Calculated properties

LAK + Boltzmann transport with a constant mean free path predicts that In₄PbBi₃ [I4/mcm] (r2SCAN structure) (remark: the same calculation in r2SCAN missed its lab check; without dispersion, so weakly bound layers or chains may lie too far apart; so anisotropic that a polycrystal's value can lie far from the mean) has a 295 K ordinary Hall coeff. (low field, B along a, − for electrons, + for holes) of 14.3 ×10⁻¹⁰ m³/C, an ordinary Hall coefficient R_0 in the low-field limit (T = 295 K, H ∥ c, negative for electrons) of 3.71 ×10⁻¹⁰ m³/C and an orientation-averaged normal Hall coefficient at 295 K (low field, negative for n-type conduction) of 10.8 ×10⁻¹⁰ m³/C.
HSE06 + Boltzmann transport with a constant mean free path gives LaIrSi [P213] (r2SCAN structure) (remark: the same calculation in r2SCAN missed its lab check) an ordinary Hall effect (OHE) coefficient at 295 K (weak field, negative for electrons) of 9.15 ×10⁻¹⁰ m³/C.
r²SCAN + SOC + Boltzmann transport with a constant relaxation time predicts that LuB₂C₂ [P4/mbm] (r2SCAN structure) (remark: the same calculation in r2SCAN missed its lab check on Hall coefficients for a constant mean free path) has a 295 K ordinary Hall coeff. (low field, B along a, − for electrons, + for holes) of -2.36 ×10⁻¹⁰ m³/C, an ordinary Hall coefficient R_0 in the low-field limit (T = 295 K, H ∥ c, negative for electrons) of -2.88 ×10⁻¹⁰ m³/C and an orientation-averaged normal Hall coefficient at 295 K (low field, negative for n-type conduction) of -2.53 ×10⁻¹⁰ m³/C.
r²SCAN + SOC + Boltzmann transport with a constant relaxation time gives Hf₃Te₂ [I4/mmm] (r2SCAN structure) (remark: the same calculation in r2SCAN missed its lab check on Hall coefficients for a constant mean free path; without dispersion, so weakly bound layers or chains may lie too far apart; so anisotropic that a polycrystal's value can lie far from the mean) a 295 K ordinary Hall coeff. (low field, B along a, − for electrons, + for holes) of 6.07 ×10⁻¹⁰ m³/C, an ordinary Hall coefficient R_0 in the low-field limit (T = 295 K, H ∥ c, negative for electrons) of -3.91 ×10⁻¹⁰ m³/C and an orientation-averaged normal Hall coefficient at 295 K (low field, negative for n-type conduction) of 2.74 ×10⁻¹⁰ m³/C.
r²SCAN + SOC + Boltzmann transport with a constant relaxation time predicts that L21 YPd₂In (r2SCAN structure) (remark: the same calculation in r2SCAN missed its lab check on Hall coefficients for a constant mean free path; the lattice has imaginary phonons at 295 K in one or more functionals; the mean Hall coefficient's sign depends on the scattering that is assumed) has an ordinary Hall effect (OHE) coefficient at 295 K (weak field, negative for electrons) of -0.018 ×10⁻¹⁰ m³/C.
PBEsol + Boltzmann transport with a constant relaxation time predicts that Zr₂CS MAX phase (r2SCAN structure) (remark: the same calculation in r2SCAN missed its lab check on Hall coefficients for a constant mean free path; so anisotropic that a polycrystal's value can lie far from the mean) has a 295 K ordinary Hall coeff. (low field, B along a, − for electrons, + for holes) of -23.8 ×10⁻¹⁰ m³/C, an ordinary Hall coefficient R_0 in the low-field limit (T = 295 K, H ∥ c, negative for electrons) of -10.9 ×10⁻¹⁰ m³/C and an orientation-averaged normal Hall coefficient at 295 K (low field, negative for n-type conduction) of -19.5 ×10⁻¹⁰ m³/C.
PBEsol + Boltzmann transport with a constant mean free path predicts that Rh₂Ga₉ [Pc] (r2SCAN structure, axes b < a < c) (remark: the same calculation in r2SCAN missed its lab check) has an orientation-averaged normal Hall coefficient at 295 K (low field, negative for n-type conduction) of 0.656 ×10⁻¹⁰ m³/C.
r²SCAN + Boltzmann transport with electron-phonon scattering gives AgO [P4₂/mmc] (remark: this method missed its lab check on Hall coefficients for a constant mean free path) a 295 K ordinary Hall coeff. (low field, B along a, − for electrons, + for holes) of -1.99 ×10⁻¹⁰ m³/C, an ordinary Hall coefficient R_0 in the low-field limit (T = 295 K, H ∥ c, negative for electrons) of 1.22 ×10⁻¹⁰ m³/C, an orientation-averaged normal Hall coefficient at 295 K (low field, negative for n-type conduction) of -0.916 ×10⁻¹⁰ m³/C and a μ_Hall (295 K, e-ph scattering only, from direction-averaged quantities) of 0.86 cm²/Vs.
LAK + Boltzmann transport with a constant mean free path gives RhSb [Pnma] (r2SCAN structure, axes b < a < c) (remark: the same calculation in r2SCAN missed its lab check; the mean Hall coefficient's sign depends on the scattering that is assumed) a 295 K ordinary Hall coeff. (low field, B along a, − for electrons, + for holes) of 1.20 ×10⁻¹⁰ m³/C, an ordinary R_H (B ∥ b, B → 0, 295 K) of -4.61 ×10⁻¹⁰ m³/C, an ordinary Hall coefficient R_0 in the low-field limit (T = 295 K, H ∥ c, negative for electrons) of 0.339 ×10⁻¹⁰ m³/C and an orientation-averaged normal Hall coefficient at 295 K (low field, negative for n-type conduction) of -1.02 ×10⁻¹⁰ m³/C.
r²SCAN + SOC + Boltzmann transport with a constant relaxation time gives TaRh₂ [Pnma] (r2SCAN structure, axes b < a < c) (remark: the same calculation in r2SCAN missed its lab check on Hall coefficients for a constant mean free path) a 295 K ordinary Hall coeff. (low field, B along a, − for electrons, + for holes) of 9.05 ×10⁻¹⁰ m³/C, an ordinary R_H (B ∥ b, B → 0, 295 K) of 15.0 ×10⁻¹⁰ m³/C, an ordinary Hall coefficient R_0 in the low-field limit (T = 295 K, H ∥ c, negative for electrons) of 17.6 ×10⁻¹⁰ m³/C and an orientation-averaged normal Hall coefficient at 295 K (low field, negative for n-type conduction) of 13.9 ×10⁻¹⁰ m³/C.
PBEsol + Boltzmann transport with a constant relaxation time gives YAgSn [P63mc] (r2SCAN structure) (remark: the same calculation in r2SCAN missed its lab check on Hall coefficients for a constant mean free path; the mean Hall coefficient's sign depends on the scattering that is assumed; so anisotropic that a polycrystal's value can lie far from the mean) a 295 K ordinary Hall coeff. (low field, B along a, − for electrons, + for holes) of 25.3 ×10⁻¹⁰ m³/C, an ordinary Hall coefficient R_0 in the low-field limit (T = 295 K, H ∥ c, negative for electrons) of 48.2 ×10⁻¹⁰ m³/C and an orientation-averaged normal Hall coefficient at 295 K (low field, negative for n-type conduction) of 32.9 ×10⁻¹⁰ m³/C.
PBEsol + Boltzmann transport with a constant relaxation time gives CaRu₂As₂ [I4/mmm] (r2SCAN structure) (remark: the same calculation in r2SCAN missed its lab check on Hall coefficients for a constant mean free path) a 295 K ordinary Hall coeff. (low field, B along a, − for electrons, + for holes) of 3.85 ×10⁻¹⁰ m³/C, an ordinary Hall coefficient R_0 in the low-field limit (T = 295 K, H ∥ c, negative for electrons) of -1.73 ×10⁻¹⁰ m³/C and an orientation-averaged normal Hall coefficient at 295 K (low field, negative for n-type conduction) of 1.99 ×10⁻¹⁰ m³/C.
LAK + Boltzmann transport with a constant mean free path gives BaPtGe₃ [I4mm] (r2SCAN structure) (remark: the same calculation in r2SCAN missed its lab check; a component's sign depends on the scattering that is assumed) a 295 K ordinary Hall coeff. (low field, B along a, − for electrons, + for holes) of -0.049 ×10⁻¹⁰ m³/C, an ordinary Hall coefficient R_0 in the low-field limit (T = 295 K, H ∥ c, negative for electrons) of 4.05 ×10⁻¹⁰ m³/C and an orientation-averaged normal Hall coefficient at 295 K (low field, negative for n-type conduction) of 1.32 ×10⁻¹⁰ m³/C.
r²SCAN + SOC + Boltzmann transport with a constant relaxation time predicts that Sr3Hg2 [P4/mbm] (r2SCAN structure) (remark: the same calculation in r2SCAN missed its lab check on Hall coefficients for a constant mean free path; a lower, magnetic state may exist; the mean Hall coefficient's sign depends on the scattering that is assumed) has a 295 K ordinary Hall coeff. (low field, B along a, − for electrons, + for holes) of 0.972 ×10⁻¹⁰ m³/C, an ordinary Hall coefficient R_0 in the low-field limit (T = 295 K, H ∥ c, negative for electrons) of 1.38 ×10⁻¹⁰ m³/C and an orientation-averaged normal Hall coefficient at 295 K (low field, negative for n-type conduction) of 1.11 ×10⁻¹⁰ m³/C.
HSE06 + Boltzmann transport with a constant relaxation time predicts that La2Ni5C3 [P4/mbm] (r2SCAN structure) (remark: the same calculation in r2SCAN missed its lab check on Hall coefficients for a constant mean free path) has a 295 K ordinary Hall coeff. (low field, B along a, − for electrons, + for holes) of 21.2 ×10⁻¹⁰ m³/C, an ordinary Hall coefficient R_0 in the low-field limit (T = 295 K, H ∥ c, negative for electrons) of 71.3 ×10⁻¹⁰ m³/C and an orientation-averaged normal Hall coefficient at 295 K (low field, negative for n-type conduction) of 37.9 ×10⁻¹⁰ m³/C.
r²SCAN + Boltzmann transport with electron-phonon scattering gives L12 NbRu3 [Pm-3m] (remark: this method missed its lab check on Hall coefficients for a constant mean free path) an ordinary Hall effect (OHE) coefficient at 295 K (weak field, negative for electrons) of 2.08 ×10⁻¹⁰ m³/C and a phonon-limited μ_H(295 K) of 16 cm²/Vs.
r²SCAN + Boltzmann transport with a constant mean free path predicts that Ca₂Pd₂Ag [Immm] (r2SCAN structure, axes a < b < c) (remark: this method missed its lab check) has a 295 K ordinary Hall coeff. (low field, B along a, − for electrons, + for holes) of -2.95 ×10⁻¹⁰ m³/C, an ordinary R_H (B ∥ b, B → 0, 295 K) of -4.61 ×10⁻¹⁰ m³/C, an ordinary Hall coefficient R_0 in the low-field limit (T = 295 K, H ∥ c, negative for electrons) of -1.98 ×10⁻¹⁰ m³/C and an orientation-averaged normal Hall coefficient at 295 K (low field, negative for n-type conduction) of -3.18 ×10⁻¹⁰ m³/C.
LAK + Boltzmann transport with a constant relaxation time gives Zr5GeSb3 [P63/mcm] (r2SCAN structure) (remark: the same calculation in r2SCAN missed its lab check on Hall coefficients for a constant mean free path) a 295 K ordinary Hall coeff. (low field, B along a, − for electrons, + for holes) of -24.4 ×10⁻¹⁰ m³/C, an ordinary Hall coefficient R_0 in the low-field limit (T = 295 K, H ∥ c, negative for electrons) of -8.90 ×10⁻¹⁰ m³/C and an orientation-averaged normal Hall coefficient at 295 K (low field, negative for n-type conduction) of -19.2 ×10⁻¹⁰ m³/C.
PBEsol + Boltzmann transport with a constant mean free path gives Ca₃Rh₈B₆ [Fmmm] (r2SCAN structure, axes a < b < c) (remark: the same calculation in r2SCAN missed its lab check) a 295 K ordinary Hall coeff. (low field, B along a, − for electrons, + for holes) of 7.39 ×10⁻¹⁰ m³/C, an ordinary R_H (B ∥ b, B → 0, 295 K) of 1.50 ×10⁻¹⁰ m³/C, an ordinary Hall coefficient R_0 in the low-field limit (T = 295 K, H ∥ c, negative for electrons) of 1.38 ×10⁻¹⁰ m³/C and an orientation-averaged normal Hall coefficient at 295 K (low field, negative for n-type conduction) of 3.42 ×10⁻¹⁰ m³/C.
LAK + Boltzmann transport with a constant mean free path predicts that LaNiAsO [P4/nmm] (r2SCAN structure) (remark: the same calculation in r2SCAN missed its lab check; the mean Hall coefficient's sign depends on the scattering that is assumed; so anisotropic that a polycrystal's value can lie far from the mean; numerically unsure, as it hardly conducts in one direction) has a 295 K ordinary Hall coeff. (low field, B along a, − for electrons, + for holes) of 0.859 ×10⁻¹⁰ m³/C, an ordinary Hall coefficient R_0 in the low-field limit (T = 295 K, H ∥ c, negative for electrons) of -0.978 ×10⁻¹⁰ m³/C and an orientation-averaged normal Hall coefficient at 295 K (low field, negative for n-type conduction) of 0.246 ×10⁻¹⁰ m³/C.
HSE06 + Boltzmann transport with a constant mean free path gives D023-ZrGa3 [I4/mmm] (r2SCAN structure) (remark: the same calculation in r2SCAN missed its lab check; so anisotropic that a polycrystal's value can lie far from the mean) a 295 K ordinary Hall coeff. (low field, B along a, − for electrons, + for holes) of -1.04 ×10⁻¹⁰ m³/C, an ordinary Hall coefficient R_0 in the low-field limit (T = 295 K, H ∥ c, negative for electrons) of -0.732 ×10⁻¹⁰ m³/C and an orientation-averaged normal Hall coefficient at 295 K (low field, negative for n-type conduction) of -0.940 ×10⁻¹⁰ m³/C.
LAK + Boltzmann transport with a constant relaxation time predicts that TaIr [Pmma] (r2SCAN structure, axes b < c < a) (remark: the same calculation in r2SCAN missed its lab check on Hall coefficients for a constant mean free path; a component's sign depends on the scattering that is assumed) has a 295 K ordinary Hall coeff. (low field, B along a, − for electrons, + for holes) of 0.703 ×10⁻¹⁰ m³/C, an ordinary R_H (B ∥ b, B → 0, 295 K) of 1.07 ×10⁻¹⁰ m³/C, an ordinary Hall coefficient R_0 in the low-field limit (T = 295 K, H ∥ c, negative for electrons) of 0.726 ×10⁻¹⁰ m³/C and an orientation-averaged normal Hall coefficient at 295 K (low field, negative for n-type conduction) of 0.833 ×10⁻¹⁰ m³/C.
PBEsol + Boltzmann transport with electron-phonon scattering gives La3Ga [Pm-3m] (remark: the same calculation in r2SCAN missed its lab check on Hall coefficients for a constant mean free path; the lattice has imaginary phonons at 295 K in one or more functionals; the mean free path is too short for Boltzmann transport to be reliable; the phonons aren't converged) an ordinary Hall effect (OHE) coefficient at 295 K (weak field, negative for electrons) of -0.675 ×10⁻¹⁰ m³/C and a phonon-limited μ_H(295 K) of 0.57 cm²/Vs.
HSE06 + Boltzmann transport with a constant relaxation time predicts that Zr₂Ni₇ [C2/m] (r2SCAN structure, axes a < c < b) (remark: the same calculation in r2SCAN missed its lab check on Hall coefficients for a constant mean free path) has an orientation-averaged normal Hall coefficient at 295 K (low field, negative for n-type conduction) of 1.59 ×10⁻¹⁰ m³/C.
r²SCAN + SOC + Boltzmann transport with a constant mean free path gives LaCuAl₃ [I4mm] (r2SCAN structure) (remark: the same calculation in r2SCAN missed its lab check) a 295 K ordinary Hall coeff. (low field, B along a, − for electrons, + for holes) of 4.17 ×10⁻¹⁰ m³/C, an ordinary Hall coefficient R_0 in the low-field limit (T = 295 K, H ∥ c, negative for electrons) of 4.33 ×10⁻¹⁰ m³/C and an orientation-averaged normal Hall coefficient at 295 K (low field, negative for n-type conduction) of 4.22 ×10⁻¹⁰ m³/C.
r²SCAN + Boltzmann transport with a constant relaxation time gives YNiP [P6₃/mmc] (r2SCAN structure) (remark: this method missed its lab check on Hall coefficients for a constant mean free path) a 295 K ordinary Hall coeff. (low field, B along a, − for electrons, + for holes) of -1.36 ×10⁻¹⁰ m³/C, an ordinary Hall coefficient R_0 in the low-field limit (T = 295 K, H ∥ c, negative for electrons) of 8.56 ×10⁻¹⁰ m³/C and an orientation-averaged normal Hall coefficient at 295 K (low field, negative for n-type conduction) of 1.94 ×10⁻¹⁰ m³/C.
HSE06 + Boltzmann transport with a constant mean free path gives SrRh₆As₄ [P-6m2] (r2SCAN structure) (remark: the same calculation in r2SCAN missed its lab check; a component's sign depends on the scattering that is assumed) a 295 K ordinary Hall coeff. (low field, B along a, − for electrons, + for holes) of -1.27 ×10⁻¹⁰ m³/C, an ordinary Hall coefficient R_0 in the low-field limit (T = 295 K, H ∥ c, negative for electrons) of 1.03 ×10⁻¹⁰ m³/C and an orientation-averaged normal Hall coefficient at 295 K (low field, negative for n-type conduction) of -0.506 ×10⁻¹⁰ m³/C.
LAK + Boltzmann transport with a constant relaxation time predicts that Ta₂OsB₂ [P4/mnc] (r2SCAN structure) (remark: the same calculation in r2SCAN missed its lab check on Hall coefficients for a constant mean free path; the mean Hall coefficient's sign depends on the scattering that is assumed) has a 295 K ordinary Hall coeff. (low field, B along a, − for electrons, + for holes) of 2.60 ×10⁻¹⁰ m³/C, an ordinary Hall coefficient R_0 in the low-field limit (T = 295 K, H ∥ c, negative for electrons) of -8.58 ×10⁻¹⁰ m³/C and an orientation-averaged normal Hall coefficient at 295 K (low field, negative for n-type conduction) of -1.13 ×10⁻¹⁰ m³/C.
PBEsol + Boltzmann transport with a constant relaxation time gives Zr₅CuSn₃ [P6₃/mcm] (r2SCAN structure) (remark: the same calculation in r2SCAN missed its lab check on Hall coefficients for a constant mean free path; a component's sign depends on the scattering that is assumed; may not be converged; so anisotropic that a polycrystal's value can lie far from the mean) a 295 K ordinary Hall coeff. (low field, B along a, − for electrons, + for holes) of -1.18 ×10⁻¹⁰ m³/C, an ordinary Hall coefficient R_0 in the low-field limit (T = 295 K, H ∥ c, negative for electrons) of 2.61 ×10⁻¹⁰ m³/C and an orientation-averaged normal Hall coefficient at 295 K (low field, negative for n-type conduction) of 0.083 ×10⁻¹⁰ m³/C.
PBEsol + Boltzmann transport with a constant mean free path predicts that antiperovskite Sc₃TlC (r2SCAN structure) (remark: the same calculation in r2SCAN missed its lab check; its Fermi surface is small, so slight doping could change this greatly) has an ordinary Hall effect (OHE) coefficient at 295 K (weak field, negative for electrons) of -109 ×10⁻¹⁰ m³/C.
HSE06 + Boltzmann transport with a constant mean free path gives Ca [Im-3m] (r2SCAN structure) (remark: the same calculation in r2SCAN missed its lab check; the lattice has imaginary phonons at 295 K in one or more functionals) an ordinary Hall effect (OHE) coefficient at 295 K (weak field, negative for electrons) of -1.36 ×10⁻¹⁰ m³/C.
r²SCAN + SOC + Boltzmann transport with a constant relaxation time gives CaAuIn2 [Cmcm] (r2SCAN structure, axes a < c < b) (remark: the same calculation in r2SCAN missed its lab check on Hall coefficients for a constant mean free path) a 295 K ordinary Hall coeff. (low field, B along a, − for electrons, + for holes) of 0.020 ×10⁻¹⁰ m³/C, an ordinary R_H (B ∥ b, B → 0, 295 K) of 5.21 ×10⁻¹⁰ m³/C, an ordinary Hall coefficient R_0 in the low-field limit (T = 295 K, H ∥ c, negative for electrons) of 4.55 ×10⁻¹⁰ m³/C and an orientation-averaged normal Hall coefficient at 295 K (low field, negative for n-type conduction) of 3.26 ×10⁻¹⁰ m³/C.